Computed values

At the rev-vdW-DF2 level, the band of the antisymmetric Si-O stretch of O bonded to two Si (one mode per cell) at the reacting site before the step O-H* + O-Si(nPr)Cl2* → (O)2Si(nPr)Cl* + HCl (earlier: Si(nPr)Cl3 binds at O-H and loses Cl as HCl) on a-SiO2 (4.1 OH/nm²) (slab model with a cell area of 1.5 nm²) (remark: such values missed their lab check in r2SCAN+rVV10; one small patch, and a learned potential made the glass) shows a vibrational frequency in the harmonic approximation of 1068 cm^-1.